Calculated properties

Ta2AlC [P63/mmc], B trapped at a vacancy of Al, B next to 4 Al and 6 Ta by PBEsol on rescaled r2SCAN geometries (remark: not checked against measurements; the lowest interstitial has a host atom off its site, which may take a high barrier to reach; in the undisturbed crystal it would dissolve less, bind to vacancies more strongly and perhaps move faster) -> binding energy of interstitial B to the vacancy (positive if they attract, without zero-point energy) 1.63 eV, binding energy of interstitial B to the vacancy (positive if they attract, with zero-point energy from r2SCAN) 1.72 eV